DFT results

Interstitial Ni in 4H-SiC (P63mc) (4H polytype, charge +1, spin 1/2, about Cs symmetry, nucleus: C with 4 Si at 1.85 to 2.00 Å and 1 Ni at 1.95 Å, 1.95 Å from the atom with the most spin, mean of 2 alike) was studied in r2SCAN on HSE06 geometries (remark: in a test radical the isotropic part was over 25% off the all-electron value), where its isotropic HFCC for ¹³C equals 7.31 MHz and its dipolar ¹³C hyperfine coupling constant T (A∥ = a_iso + 2T) equals 7.15 MHz.